Computed values

compound	space group	theory	remark	mixing energy relative to LiCl and NaCl in the Fm-3m structure [meV per atom]
ordered Na0.75Li0.25Cl	#221	PET-OMat-S (machine-learned potential)	doubtful: the cell and its end members may not have kept one structure	25.20